Calculated properties

According to r2SCAN+rVV10, orthorhombic Ba₃OSn (Imma) has a density of 5.65 g/cm³, an energy above competing phases of -69 meV/atom, a cohesive energy of 4.27 eV/atom and a states at Fermi level of 0.02 per eV per atom. At the r2SCAN meta-GGA level, Hg3Ga (Pm-3m) shows a density of 11.68 g/cm³, an energy above competing phases of 113 meV/atom, a cohesive energy of 0.94 eV/atom and a states at Fermi level of 0.29 per eV per atom.